We ran r²SCAN+rVV10 on the ligand transfer F* + SiCl(CH3)3 → Cl* + SiF(CH3)3, which hands Cl to a top Hf atom (originally bonded to 6 F) on amorphous HfF4 (1.39 nm² cell) (remark: one site of one small amorphous model) and found that its interatomic Cl-Hf distance in the activated complex (bond made by the reaction) is 2.49 angstrom, its interatomic Si-F distance in the activated complex (bond made by the reaction) is 2.07 angstrom, its Si-Cl separation at the saddle point (bond broken in the reaction) is 2.56 angstrom, its F-Hf separation at the saddle point (bond broken in the reaction) is 2.01 angstrom and its lower bound on the imaginary frequency of the transition state is 145 cm-1.